| Formula | Space group | System | Theory | Result |
|---|---|---|---|---|
| Ta2NbWAg2 | Cmmm | - | HSE06 | density of states within about 0.2 eV of the Fermi level 0.503 states/eV per atom |
| LaIr$_2$ | Fd$\bar{3}$m, #227 | on the lattice of NdIr2 | HSE06 | density of states within about 0.2 eV of the Fermi level 0.278 states/eV per atom |
| Ru3Ge2 | P-3m1 | - | PBEsol | density of states within about 0.2 eV of the Fermi level 1.214 states/eV per atom; Drude plasma energy (mean over directions) 6.276 eV; Drude plasma energy (in the basal plane) 6.620 eV; Drude plasma energy (along c) 5.524 eV; resistivity times mean free path, ρλ (mean over directions) 5.915 10⁻¹⁶ Ω m²; resistivity times mean free path, ρλ (in the basal plane) 5.417 10⁻¹⁶ Ω m² |
| RuRh2Zn | P4/mmm | - | SCAN | density of states within about 0.2 eV of the Fermi level 0.606 states/eV per atom; mean Fermi velocity 4.848 10⁵ m/s |